First-principles data

formula  space group  case  theory  remark  κl,avg (300 K, BTE, r2SCAN+U, mass of one element modified) [W/mK]  lattice thermal conductivity along the most conductive direction at 300 K from the Boltzmann transport equation (r2SCAN+U, atomic mass of one element changed) [W/mK]  minimum over directions of the lattice thermal conductivity κl at 300 K from r2SCAN+U Boltzmann transport with mass substitution on one element [W/mK]  lattice thermal conductivity anisotropy ratio κ_max/κ_min at 300 K (BTE, r2SCAN+U, one element's mass changed)  directionally averaged lattice thermal conductivity of the isotopically pure crystal at 300 K from the Boltzmann transport equation using r²SCAN+U, with an altered atomic mass for one element [W/mK]  a-axis phonon thermal conductivity κph at T = 300 K (Boltzmann transport, r2SCAN with Hubbard U, one element's mass artificially changed) [W/mK]
MgNiO2  R-3m  temperature: 300, grain: 20, mass of: Mg, mass: 58.7  Boltzmann equation in r2SCAN+U, with Mg's mass set to 58.7  without scattering by spins  25.50  26.14  25.18  1.04  26.59  25.18